Cu2 O4 Sc1 (space group #15) was studied in harmonic phonons in HSE06 (with PBEsol+U's Born charges), where its HSE06 rms displacement of Cu along one axis at 298 K equals 0.063 Å and its copper phonon band centre (HSE06 hybrid functional) equals 266 1/cm.